Calculated properties

Crystal	Space group	Theory	Calculated bandgap energy [eV]
CdHgSTe	R3m	TPSS	0.0
SrInVO$_{4}$	I4mm, no. 107	DFT (PBEsol)	0.0